Computed values

With DFT-r2SCAN, we obtain for a mercury-on-aluminum substitution (Hg_Al) in D03 Cu3Al (1 of 8 replaced) a lattice constant a of 5.818 Å, a mean distance from the doped site to its 8 nearest neighbours of 2.602 Å and a change in volume per atom of 1.873 %. With DFT-r2SCAN, we obtain for a selenium-on-oxygen substitution (Se_O) (site 2 of 2) in potassium strontium niobium oxide KSrNb2O6 in #65 (1 of 18 replaced) a lattice constant a of 8.640 Å, a lattice constant b of 8.016 Å, a lattice constant c of 3.997 Å, a mean distance from the doped site to its 2 nearest neighbours of 2.400 Å and a change in volume per atom of 6.886 %. Calculations on a cerium-on-barium substitution (Ce_Ba) in SrSi2-type barium disilicide (1 of 8 replaced) with DFT-PBEsol yield a lattice constant a of 6.617 Å, a mean distance from the doped site to its 8 nearest neighbours of 3.230 Å and a change in volume per atom of -2.061 %. Calculations on P substituting for O in scheelite-type YVO4 in I41/a (1 in 16) with DFT-HSE06 yield a lattice constant a of 5.100 Å, a lattice constant c of 11.52 Å, a mean distance from the doped site to its nearest neighbour of 2.166 Å and a change in volume per atom of 6.132 %.